Simulation summary

Task: estimate the DFT (r2SCAN) result for a (013) slab of YMnIr intermetallic (Imma, No. 74).
Answer: surface energy σ 1.70 J m-2

Q: What does DFT (r2SCAN) give for Zr3CoGe2 (zirconium cobalt germanide) (Pnma, No. 62)?
A: The G-modulus is 71 GPa and the Young's modulus is 180 GPa.

Task: estimate the r2SCAN+rVV10 result for Nb3Te4S2 (C2/m).
Answer: density ρ 6.35 g/cm^3, energy relative to competing phases 58 meV per atom, energy of cohesion 4.81 eV per atom and total density of states (TDOS) at EF 0.30 per eV per atom

Task: estimate the r2SCAN+U result for Mn2Li2Si2O7 (Ama2, No. 40).
Answer: total magnetic moment per atom 0.00 μB/atom

Q: What does HSE06 with spin-orbit coupling where it matters, averaged at 300 K, over all directions give for Mg3Hg2Se5 (magnesium mercury selenide) (I-4m2, No. 119)?
A: The ⟨mh*⟩ (HSE06) is 0.98 m0.

Q: What does DFT (LDA) give for a (11-22) slab of Ru2B3 (ruthenium boride) (P63/mmc, No. 194)?
A: The surface energy σ is 3.40 J m-2.

Task: estimate the DFT (r2SCAN) result for the (001) surface of Sc2Co2Al (Immm) (remark: on (001), next to Co and Sc).
Answer: dissociative chemisorption energy of H2 with fragments on neighbouring sites at the r²SCAN level -1.39 eV

Task: estimate the DFT (r2SCAN) result for the (001) surface of Bi31CoO32Se16 (P4mm).
Answer: surface energy σ 0.45 J m-2

Q: What does RPBE give for a (010) slab of RbPd4As2 (rubidium palladium arsenide) (Cmmm, No. 65)?
A: The RPBE ΔE_ads(*H) is 0.25 eV, the RPBE ΔE_ads(*O) is 0.13 eV and the RPBE adsorption energy of H relative to that of O is 0.12 eV.

Q: What does DFT (r2SCAN) give for Zr2VAl3 intermetallic (R-3m, No. 166)?
A: The formation enthalpy is -0.53 eV per atom.

Experiment gives ZnSnO3 (R3c) a band gap of 3.4 eV.
Task: estimate the evGW0 result for LiNbO3-type zinc metastannate (R3c, No. 161).
Answer: theoretical band gap 3.86 eV

Q: What does DFT (r2SCAN) give for a dilute O impurity in Zr2TiN3 (zirconium titanium nitride) (Immm, No. 71)?
A: The ΔH_sol(O on N site) is -4.62 eV, the enthalpy of solution of O substituting for N at the solubility limit is 0.49 eV and the volume change per O atom substituting for N is 0.7 Å3.

Q: What does DFT (r2SCAN) give for VNi8 (I4/mmm)?
A: The elongation of the equilibrium crystal shape is 1.07, the equilibrium crystal shape (ECS) flatness is 1, the area fraction of the dominant facet family in the Wulff shape is 53 %, the weighted surface energy of the Wulff shape is 2.442 J m-2, the 5 nm particle formation energy is 0.115 eV per atom and the sphericity of the Wulff shape is 0.94.

Q: What does DFT (r2SCAN) give for MnCu47Sn16 intermetallic (Cm, No. 8) (remark: the magnetic order is undecided)?
A: The largest atomic magnetic moment is 3.83 μ_B, the Js is 0.05 T, the Fermi-level spin polarization magnitude is 2 % and the E(lowest non-FM order) − E(FM) is 1 meV per magnetic atom.

Q: What does r2SCAN+rVV10 give for BaGaN (barium gallium nitride) (Cmcm, No. 63)?
A: The volume is 22.3 Å³/atom.

Task: estimate the DFT (r2SCAN) result for Zr5Te (zirconium telluride) (C2/m, No. 12).
Answer: theoretical band gap 0.00 eV

Q: What does r2SCAN, for its lowest face give for YMoN2 (Pnma)?
A: The specific surface energy is 1.78 J m-2 and the WF is 3.77 eV.

Task: estimate the DFT (r2SCAN) result for a (10-1) slab of TiMo3As4 (titanium molybdenum arsenide) (Pm, No. 6) (remark: on the first side of (10−1), O next to Ti, H to As).
Answer: dissociative chemisorption energy of H2O with fragments on neighbouring sites at the r²SCAN level -1.36 eV

Q: What does B3LYP give for Mg26ZnSe27 (magnesium zinc selenide) (Fm-3m, No. 225)?
A: The volume is 21.1 Å³/atom.

Task: estimate the DFT (r2SCAN) result for the (010) surface of BaAg2SnTe4 (I222).
Answer: surface energy σ 0.19 J m-2

Q: What does DFT (r2SCAN) give for Sm5Tl2 (C2/c) (remark: with spin-orbit coupling)?
A: The energy relative to competing phases is 52 meV per atom.

Q: What does DFT (r2SCAN) give for a neutral W vacancy defect in W5N6 (tungsten nitride) (P63/mcm, No. 193) (W-rich limit)?
A: The formation energy is 0.74 eV.

Task: estimate the r2SCAN+U result for CrLaTeO6 (P-31c, No. 163).
Answer: density ρ 5.70 g/cm^3 and energy relative to competing phases -32 meV per atom

As measured, YB4 (P4/mbm) has a formation enthalpy of -261.7 kJ/mol (UB4 type, 298 K, reaction calorimetry with Pt).
Q: What does r2SCAN+rVV10 give for YB4 (yttrium tetraboride) (P4/mbm, No. 127)?
A: The formation enthalpy is -0.67 eV per atom.

Q: What does r2SCAN+U+rVV10 give for CuNiCr2O8 (C2/m) (remark: the magnetic order is undecided)?
A: The largest atomic magnetic moment is 1.64 μ_B, the Js is 0.00 T and the E(lowest non-FM order) − E(FM) is -22 meV per magnetic atom.

Q: What does DFT (r2SCAN) give for Hf3GeO8 (I-42m, No. 121)?
A: The density ρ is 9.43 g/cm^3, the energy relative to competing phases is 12 meV per atom and the energy of cohesion is 7.11 eV per atom.

Q: What does BEEF-vdW, on RPBE's structures give for a (116) slab of Pt7InGe2 (platinum indium germanide) (I4/mmm, No. 139)?
A: The H adsorption energy (BEEF-vdW) is -0.46 eV, the E_ads of OOH (BEEF-vdW) is 3.45 eV and the ΔE_H* − ΔE_OOH* (BEEF-vdW) is -3.91 eV.

Task: estimate the DFT (r2SCAN) result for a (111) slab of Ta3Zn3C (tantalum zinc carbide) (Fd-3m, No. 227) (remark: on the Zn side of (111), with the saddle 0.59 eV below the gas).
Answer: r2SCAN H2O(g) dissociative chemisorption barrier 0.00 eV

Task: estimate the DFT (r2SCAN) result for a (0001) slab of Ho5Tl4 intermetallic (P63/mcm, No. 193).
Answer: surface energy σ 1.06 J m-2

Task: estimate the r2SCAN+rVV10 result for the (001) surface of AgCd2InS4 (Cm) (remark: may be polar).
Answer: surface energy σ 0.63 J m-2

Q: What does r2SCAN+U give for NiZrB2O6 (R-3, No. 148)?
A: The lowest optical phonon frequency at Γ is 171 cm^-1.

Task: estimate the hybrid DFT (HSE06) result for Li2Ta4O11 (lithium tantalum oxide) (R-3c, No. 167).
Answer: theoretical minimum vertical gap between the valence and conduction bands 5.18 eV and theoretical Eg (with SOC) 4.89 eV